DFT results

Zn3Ni2Mn4O12 (C2/c) by r²SCAN+U → V_zz at the Ni nucleus 3.07 ×10²¹ V/m², nickel electric field gradient (EFG) asymmetry parameter 0.50, magnitude of the Ni quadrupole coupling constant 12.0 MHz, highest nuclear quadrupole resonance frequency of nickel 6.25 MHz
D023 MgAg3 (I4/mmm) by r2SCAN meta-GGA → V_zz at the Mg nucleus 0.16 ×10²¹ V/m², magnesium electric field gradient (EFG) asymmetry parameter 0.00, magnitude of the Mg quadrupole coupling constant 0.768 MHz, highest nuclear quadrupole resonance frequency of magnesium 0.230 MHz